Computed values

| Compound | Symmetry | System | Functional | Result |
|---|---|---|---|---|
| TiReP | Pnma | no spin | r²SCAN | shear modulus 107 GPa; Young's modulus 280 GPa |
| tetragonal ordered Cs0.5Li1.5Te | #129 | - | G0W0 with spin-orbit coupling | computed band gap 3.74 eV |
| monoclinic Cr3 Cs2 S4 | #8 | - | r2SCAN+rVV10 | density 3.84 g/cm³; energy above competing phases -14 meV/atom |
| beta-Ca3Al2N4 | - | - | HSE | computed band gap 3.75 eV |
| orthorhombic Au1 Ba1 N1 Sr1 | #63 | - | r2SCAN+rVV10 | density 7.26 g/cm³; energy above competing phases -15 meV/atom; cohesive energy 3.96 eV/atom |
| triclinic Fe8 O16 Si3 | #1 | - | r2SCAN+U | volume 10.3 Å³ per atom |
| monoclinic Br1 Na1 O2 Tl4 | #15 | - | r2SCAN+rVV10 | shear modulus 9 GPa; Young's modulus 23 GPa |
| rhombohedral As1 I1 Sr2 | #166 | - | DD-RSH-CAM with spin-orbit coupling | computed band gap 2.57 eV |
| trigonal Ge1 La1 O6 Ta1 | #149 | - | GGA-PBE | computed band gap 3.32 eV |
| AgNiF4 | P21/c | - | HSE | volume 12.8 Å³ per atom |
| hexagonal As1 Ni1 Sc1 | #194 | - | r²SCAN | energy of formation -1.06 eV per atom |
| Tl3NbO4 | R3m | - | r2SCAN+rVV10 | energy of formation -1.65 eV per atom |